The (001) surface of AgAuP3 (C2/m) (ending in half a plane of Ag over P) was studied in r²SCAN, where its outer atoms move out from slab middle (Ag) equals -0.95 Å.
The (0001) surface of Sr3Cu2Zn2As4 (P-3m1) (ending in Zn over As) was studied in r²SCAN, where its outer atoms move out from slab middle (Zn) equals -0.23 Å.
the orthorhombic Ta2NiSe5 (010) surface (outermost layer 2 Se, subsurface 2 Se and Se) was studied in r²SCAN+rVV10, where its outer atoms move out from slab middle (Se) equals 0.02 Å.
A (101) slab of titanium indium nitride Ti6In2N (P4/mmm, no. 123) (outermost layer half a layer of Ti, subsurface TiIn) was studied in r²SCAN, where its outer atoms move out from slab middle (Ti) equals -0.19 Å.
Within r²SCAN+rVV10, the (103) surface of Sr10Bi4O3 (I4/mmm) (ending in half a plane of Sr over SrO) is found to have an outer atoms move out from slab middle (Sr) of 0.18 Å.
A (100) slab of CaRhSn2 intermetallic (Cmcm, no. 63) (outermost layer CaRhSn2, subsurface CaRhSn2) was studied in r²SCAN, where its outer atoms move out from slab middle (Ca) equals 0.01 Å, its outer atoms move out from slab middle (Rh) equals -0.19 Å and its outer atoms move out from slab middle (Sn) equals 0.10 Å.
The (101) surface of Ta6MoIr (I4/mmm) (ending in half a plane of Ir over Ta) was studied in r²SCAN, where its outer atoms move out from slab middle (Ir) equals -0.33 Å.
A (011) slab of SrAu2 intermetallic (Imma, no. 74) (outermost layer SrAu, subsurface Au) was studied in r²SCAN, where its outer atoms move out from slab middle (Sr) equals -0.05 Å and its outer atoms move out from slab middle (Au) equals -0.15 Å.